Computed values

Al1 Au1 S2 (010) in P2/c, film 3.5 angstroms in thickness by r2SCAN+rVV10 -> surface energy 0.27 J/m²
Co1 Ge1 Hf1 (100) in Pnma, film 9.6 angstroms in thickness by hybrid DFT (HSE06) (remark: doubtful: it includes the strain energy of another functional's geometry) -> surface energy 2.24 J/m²
Co2 Mo1 (001) in Cmcm, film 10.2 angstroms in thickness by DFT (PBEsol) -> surface energy 2.96 J/m²
Ag1 Se4 Te1 (110) in P2/c, film 7.9 angstroms in thickness by WC (remark: doubtful: it includes the strain energy of another functional's geometry) -> surface energy 0.14 J/m²
WMo2O6 in P42/mnm, (001) surface, 8.1 Å film by DFT (PBEsol) -> surface energy 1.43 J/m²
Au2 Ca1 Si2 (100) in I4/mmm, film 12.9 angstroms in thickness by TM (remark: doubtful: it includes the strain energy of another functional's geometry) -> surface energy 1.18 J/m²
Cs1 S2 Sc1 (11-20) in P63/mmc, film 5.7 angstroms in thickness by DFT (r2SCAN) -> surface energy 0.53 J/m²
Co1 Ni4 Pt5 (110) in P4/mmm, film 3.8 angstroms in thickness by EAM (force field) -> surface energy 2.59 J/m²
Cd2 O1 Se1 (100) in Cmc21, film 5.6 angstroms in thickness by MACE-MPA-0 (machine-learned potential) -> surface energy 0.53 J/m²
Mg1 Y2 (001) in Cmcm, film 10.8 angstroms in thickness by PET-OMAD-S (machine-learned potential) -> surface energy 0.86 J/m²
Co1 Ti1 (100) in Pnma, film 13.0 angstroms in thickness by optB88-vdW (remark: doubtful: it includes the strain energy of another functional's geometry) -> surface energy 2.53 J/m²
NiAs-type TiSe in P63/mmc, (11-20) surface, 10.1 Å film by SevenNet-0 (machine-learned potential) -> surface energy 0.63 J/m²
iridium monosilicide (IrSi) in P21/c, (100)-oriented surface, film 12.6 angstroms in thickness by DFT (PBEsol) -> surface energy 1.87 J/m²
Hf1 Nb1 Si6 Ti1 (110) in Imm2, film 9.1 angstroms in thickness by r2SCAN+SOC (remark: doubtful: it includes the strain energy of another functional's geometry) -> surface energy 1.54 J/m²
Al1 Au1 Ni1 Zr1 (10-10) in P-3m1, film 3.7 angstroms in thickness by HISS+SOC (remark: doubtful: it includes the strain energy of another functional's geometry) -> surface energy 2.29 J/m²
RhCuSe4 in P2/m, (100) surface, 14.4 Å film by r2SCAN+SOC (remark: doubtful: it includes the strain energy of another functional's geometry) -> surface energy 0.46 J/m²